Computed values

r2SCAN meta-GGA predicts that Au<sub>2</sub>BaCu<sub>2</sub>Ni<sub>2</sub>Sn<sub>2</sub>Zn (space group R-3m) has a cell volume per atom of 19 Å3/atom.
r2SCAN meta-GGA predicts that B<sub>3</sub>Ni<sub>5</sub> (space group C2/m) has a cell volume per atom of 9 Å3/atom.